[r²SCAN] CoIr5 [Cmmm]: mean Bader basin volume V_Bader of Co = 9.4 Å3, mean Bader basin volume V_Bader of Ir = 14.6 Å3
[r²SCAN] Ag6GaSn [P4/mmm]: mean Bader basin volume V_Bader of Ag = 17.8 Å3, mean Bader basin volume V_Bader of Ga = 15.9 Å3, mean Bader basin volume V_Bader of Sn = 20.4 Å3
[r²SCAN] francium manganese hydride (Fr3MnH6) [Fm-3m]: mean Bader basin volume V_Bader of Fr = 41.6 Å3, mean Bader basin volume V_Bader of Mn = 11.8 Å3, mean Bader basin volume V_Bader of H = 12.6 Å3
[r²SCAN+U] MgZn4Co6O16 [Cm]: mean Bader basin volume V_Bader of Mg = 4.8 Å3, mean Bader basin volume V_Bader of Zn = 9.6 Å3, mean Bader basin volume V_Bader of Co = 7.0 Å3, mean Bader basin volume V_Bader of O = 11.2 Å3